First-principles data

Within hybrid DFT (HSE06), BaCuPdSb2 [P4/nmm] (remark: doubtful) is found to have an electronic density of states near the Fermi level (within about 0.2 eV) of 0.302 states/eV per atom. A (010) film of Pt2B (about 8 Å thick, with Pd for the outermost Pt) was studied in WC (remark: doubtful), where its electronic density of states near the Fermi level (within about 0.2 eV) equals 0.340 states/eV per atom. the OSc2(110) surface [I41/amd] (10.8 Å film) was studied in HSE12s, where its electronic density of states near the Fermi level (within about 0.2 eV) equals 0.474 states/eV per atom. the Ge2Pt3Si2(001) surface [C2/m] (14.9 Å film) was studied in r2SCAN+SOC, where its electronic density of states near the Fermi level (within about 0.2 eV) equals 0.372 states/eV per atom. Within DFT (r2SCAN), the rutile-type chromium(IV) oxide(100) surface (4.4 Å film) is found to have an electronic density of states near the Fermi level (within about 0.2 eV) of 0.201 states/eV per atom, a spin polarization P close to the Fermi level of 100 % and a maximum local spin moment of 2.239 μB. Within hybrid DFT (HSE06), ordered Hf0.5Zr1.5S3 [C2/m] is found to have an electronic density of states near the Fermi level (within about 0.2 eV) of 0.390 states/eV per atom. Within DFT (r2SCAN), the (001) surface of TiNb10 [C2/m] (12.3 Å film) is found to have an electronic density of states near the Fermi level (within about 0.2 eV) of 1.331 states/eV per atom. Within hybrid DFT (HSE06), the MoNNb(110) surface [P4/nmm] (8.7 Å film) is found to have an electronic density of states near the Fermi level (within about 0.2 eV) of 0.331 states/eV per atom.